First-principles data

At the rev-vdW-DF2 level, N2O adsorbed on W(110) (remark: some starts fell apart, so it may be short-lived) shows a shortest bond from adsorbate N to surface W of 2.10 Å, a N-N bond length within the adsorbate of 1.14 Å and a N-O bond length within the adsorbate of 1.19 Å.